Computed values

formula & symmetry & functional & B_0 [GPa] \\
\hline
Zn3Ag & Pnma, orthorhombic & r2SCAN & 100 \\
Hg2Ni3TeO8 & R-3m & r2SCAN+U & 138 \\
BiLa3O3 & C2/c, monoclinic & r2SCAN & 56 \\
Be2Pt & Fddd, orthorhombic & r2SCAN & 196 \\